HSE06 run on monoclinic Sn2Hg2AgCu3Te8 [C2] (remark: doubtful: it includes the strain energy of another functional's geometry) finished: Cu2HgSnTe4–Ag2HgSnTe4 mixing energy (I-42m endmembers as reference) = 1.955 meV/atom
HSE12 run on monoclinic Sn2Hg2Ag3CuTe8 [C2] (remark: doubtful: it includes the strain energy of another functional's geometry) finished: Cu2HgSnTe4–Ag2HgSnTe4 mixing energy (I-42m endmembers as reference) = 2.209 meV/atom